Calculated properties

tetragonal V-Pt-Ni compound V$_5$Pt$_4$Ni (space group P4/mmm), (101)-oriented surface, 5.3 Å film by HSE06 -> work function 4.49 eV
orthorhombic Pd-Al compound PdAl$_3$ (space group Pnma), (100)-oriented surface, 10.1 Å film by LDA (remark: doubtful: the cells may differ in a second way, such as a distortion that only some of them made, so their differences needn't come from the stated change) -> work function 4.37 eV
GeTe, neutral Ge-on-Te antisite in a sheet, 36-atom cell by PBEsol -> work function 4.54 eV
CaCoSb2 (space group P4/nmm), (100) surface, 8.5 Å film by PBEsol -> work function 3.82 eV
ZrCuSi2 (space group P4/nmm), (100) surface, 7.4 Å film by PBEsol -> work function 4.39 eV
Nb$_2$NiS$_4$Se$_2$, Sb incorporated on the S sublattice (Sb$_\text{S}$) (next to 3 Nb) in a sheet, 1 in 12 by r²SCAN (remark: doubtful) -> work function 5.15 eV
orthorhombic Ni$_5$Si (nickel silicide) (space group Cmmm), (010)-oriented surface, 15.3 Å film by PBEsol -> work function 4.99 eV
trigonal Au-Ag-In compound AuAg$_4$In (space group P3m1), (11-20)-oriented surface, 5.9 Å film by HSE06 -> work function 4.23 eV
NiTa$_2$S$_6$ (nickel tantalum sulfide), two-dimensional crystal by SOGGA -> work function 5.53 eV
AgSbGa2S5 (space group P3m1), sheet, 1 layer by r²SCAN+D3(BJ) (remark: doubtful) -> work function 3.87 eV
tetragonal ZnCu$_2$CaBa$_2$O$_6$ (space group P4/mmm), (101)-oriented surface, 7.3 Å film by HSE06 -> work function 4.06 eV
HfAuIn (space group I4/mmm), (110) surface, 7.2 Å film by r²SCAN+SOC -> work function 4.29 eV